Calculated properties

Crystal  System  Method  Remark  ¹⁷O C_Q [MHz]
amorphous In-Ga oxide (In:Ga = 2:1)  O atom (bonded to 1 In and 2 Ga at 1.85 to 2.17 Å), defect-free, quenched sample 6  HSE06 on r2SCAN geometries  such values missed their lab check; a learned potential made the glass  6.11
amorphous In-Ga oxide (In:Ga = 1:5)  O atom (bonded to 1 In and 2 Ga; 3.80 Å from the defect) at an O vacancy (charge +2; the missing O was bonded to 1 In and 2 Ga; nearest metals Ga at 2.2 Å, In at 2.3 Å, Ga at 2.7 Å, Ga at 2.9 Å and Ga at 3.3 Å)  HSE06 on r2SCAN geometries  such values missed their lab check; a learned potential made the glass  6.58